DFT results

When ordered Al0.25Ga0.75P (No. 215) is calculated with PET-OMAD-S+D3(BJ) (machine-learned potential), the enthalpy of mixing ΔH_mix from the F-43m end members AlP and GaP is 3.028 meV per atom.
We ran PBEsol+D3 on Al3GaP4 (P-43m) (remark: doubtful: it includes the strain energy of another functional's geometry) and found that its enthalpy of mixing ΔH_mix from the F-43m end members AlP and GaP is 3.173 meV per atom.
When ordered Al0.5Ga0.5P (No. 115) is calculated with revPBE (remark: doubtful: it includes the strain energy of another functional's geometry), the enthalpy of mixing ΔH_mix from the F-43m end members AlP and GaP is 1.524 meV per atom.